{"compound": "amorphous InGaZnO4 with 6.9 OH per nm²", "system": "reaction O-H* + O-SiMe2(NMe2)* → (O)2SiMe2* + HNMe2 (later ligand exchange; following O-H* + SiMe2(NMe2)2 → O-SiMe2(NMe2)* + HNMe2; the grafted Si is bonded to one O of the surface), 1.16 nm² cell", "method": "rev-vdW-DF2//r2SCAN+rVV10", "remark": "r2SCAN+rVV10 missed its lab check on barriers; a higher saddle may lie on the way; may be largely strain; one patch of a glass that a learned potential made; other bonds change too; the saddle covers only part of the step", "reverse barrier (from the adsorbed products) [eV]": 0.20, "overall barrier (largest rise from any state to a later one, desorption included) [eV]": 1.08}
{"compound": "V_N near the Si₃N₄/Si(001) interface", "system": "2.1 Å into the amorphous Si3N4 from interface 1, total charge +2, reaction: H in the N vacancy → the vacancy + H on a nearby anion", "method": "HISS", "remark": "one path at one site in one model; more than one step, with one saddle converged; the products have a lower arrangement; not checked against measurements", "reverse barrier [eV]": 1.02}